{"compound": "gold indium tin antimonide (AuIn2Sn2Sb)", "space_group": "No. 166", "system": "(11-20) slab, 5.4 Å film", "method": "HSE06", "remark": "doubtful", "electronic density of states near the Fermi level (within about 0.2 eV) [states/eV per atom]": 0.493}
{"compound": "potassium zirconium telluride (KZrTe2)", "system": "film with its surfaces parallel to the (11-20) planes, about 8 Å thick (on the ordered crystal's own axes), with Rb for the outermost K", "method": "r²SCAN", "electronic density of states near the Fermi level (within about 0.2 eV) [states/eV per atom]": 0.547}
{"compound": "La-Sc-In compound LaScIn", "space_group": "No. 129", "method": "HSE06", "electronic density of states near the Fermi level (within about 0.2 eV) [states/eV per atom]": 1.222}
{"compound": "Ir-Pt compound IrPt8", "space_group": "No. 139", "system": "(001) slab, 7.8 Å film", "method": "r2SCAN+SOC", "electronic density of states near the Fermi level (within about 0.2 eV) [states/eV per atom]": 1.424}
{"compound": "Mo-Rh-Co compound MoRh2Co", "space_group": "No. 139", "system": "(100) slab, 7.5 Å film", "method": "r2SCAN+rVV10", "electronic density of states near the Fermi level (within about 0.2 eV) [states/eV per atom]": 1.069, "spin polarization ratio near the Fermi energy [%]": -3.23, "highest spin magnetic moment among all atomic sites [Bohr magnetons]": 2.121}
{"compound": "ScHf2NiCu2Al3", "space_group": "No. 38", "system": "(010) slab, 22.3 Å film", "method": "r²SCAN", "electronic density of states near the Fermi level (within about 0.2 eV) [states/eV per atom]": 0.596}
{"compound": "Cu-Sn compound CuSn2", "system": "film with its surfaces parallel to the (001) planes, about 12 Å thick, with Sb for the outermost Sn", "method": "r²SCAN", "remark": "doubtful", "electronic density of states near the Fermi level (within about 0.2 eV) [states/eV per atom]": 0.266}
{"compound": "MgTi2Mo", "space_group": "P4/mmm", "system": "(110) surface, 6.8 Å film", "method": "WC", "electronic density of states near the Fermi level (within about 0.2 eV) [states/eV per atom]": 1.338}
{"compound": "Y5NiSe4", "space_group": "I4/m", "system": "(100) surface, 8.9 Å film", "method": "PBEsol", "remark": "doubtful: the average over energy may be far from the value at the Fermi level itself, and can even change the other way", "electronic density of states near the Fermi level (within about 0.2 eV) [states/eV per atom]": 0.737}
{"compound": "Ti3Ni3GeSi2", "system": "(10-10) film, about 10 Å thick (on the ordered crystal's own axes), with Sn for the outermost Si", "method": "HSE06", "electronic density of states near the Fermi level (within about 0.2 eV) [states/eV per atom]": 0.498}
{"compound": "Mo4ReS8Se2", "space_group": "No. 8", "system": "2D sheet, 1 layer", "method": "rVV10", "remark": "doubtful: the average over energy may be far from the value at the Fermi level itself, and can even change the other way", "electronic density of states near the Fermi level (within about 0.2 eV) [states/eV per atom]": 0.601}
{"compound": "Zr3TiN4", "space_group": "I4/mmm", "system": "(100) surface, 6.7 Å film", "method": "HSE06", "remark": "doubtful", "electronic density of states near the Fermi level (within about 0.2 eV) [states/eV per atom]": 0.331}
{"compound": "Mg3TiRh4", "space_group": "R-3m", "method": "HSE06", "electronic density of states near the Fermi level (within about 0.2 eV) [states/eV per atom]": 0.327}
{"compound": "Ta-Co-Al compound TaCo4Al5", "space_group": "No. 123", "system": "(101) slab, 11.1 Å film", "method": "vdW-DF", "electronic density of states near the Fermi level (within about 0.2 eV) [states/eV per atom]": 0.654}
{"compound": "Ag-Al compound Ag8Al", "space_group": "No. 139", "system": "(001) slab, 8.1 Å film", "method": "HSE06", "remark": "doubtful: the k-mesh, or the interpolation on it, may be too coarse", "electronic density of states near the Fermi level (within about 0.2 eV) [states/eV per atom]": 0.285}
{"compound": "SrAu2AgZn2", "space_group": "P-3m1", "system": "(11-20) surface, 4.5 Å film", "method": "LDA", "remark": "doubtful", "electronic density of states near the Fermi level (within about 0.2 eV) [states/eV per atom]": 0.339}